When a surface Ta atom (bonded to 10 Ta, and to N of the adsorbate; 0.1 Å above the adsorbate-free surface's top heavy atom) beside intact adsorbed pyridine on clean Ta(110) (0.81 nm⁻² coverage) is calculated with r²SCAN+rVV10, the minimum Ta–Ta bond length is 2.83 Å, the maximum bond distance r_max(Ta–Ta) is 3.41 Å and the r(Ta_surf–N_ads) is 2.03 Å.